With DFT (r2SCAN), we obtain for Co4Al13 in C2/m a bare intraband plasma frequency ħω_p of 3.27 eV, a lowest bare plasma energy over all polarisations of 2.85 eV, a lowest plasmon energy of 17.90 eV, a solar energy absorption of an opaque layer of 48 %, a T_vis of a 10 nm film of 18 % and a spectral width of the hyperbolic regime of 0.00 eV.
Calculations on Si(PO4)(OH) in C2/c with DFT (r2SCAN) yield an electron DOS effective mass of 0.48 m₀, a conduction-band effective DOS at 300 K of 8.4e+18 cm⁻³, an E_CB2 − E_CB1 of 1.39 eV, a hole mass of 2.0 m₀, a m_dh* of 3.7 m₀ and a 300 K effective density of valence-band states N_V of 1.8e+20 cm⁻³.
With DFT (r2SCAN), we obtain for Y2Ag3Sn in Fmmm, No. 69 a PDOS(E_F) of yttrium 4d orbitals per eV per atom of Y of 0.93, a PDOS(E_F) of silver 4d orbitals per eV per atom of Ag of 0.051, a PDOS(E_F) of tin 5s orbitals per eV per atom of Sn of 0.021 and a PDOS(E_F) of tin 5p orbitals per eV per atom of Sn of 0.51.
Calculations on Rb4AuHCl2 in P2/m, No. 10 with r2SCAN+rVV10 yield a zz component of the H electric-field-gradient tensor in its principal axis system of -0.009 ×10²¹ V/m², an EFG asymmetry (H) of 0.39, a H NQCC (absolute value) of 0.0006 MHz and a highest H NQR frequency of 0.0005 MHz.